Simulation summary

[ωB97X-D3(BJ)] gaseous Au(CO)⁺, singlet, cation of: carbonylgold: r(Au-C) = 1.971 Å
[ωB97X-D3(BJ)] gaseous AuMe(PF3)⁻, doublet, anion of: methyl(trifluorophosphine)gold: r(Au-C) = 2.087 Å, r(Au-P) = 2.321 Å, C–Au–P angle = 180 degrees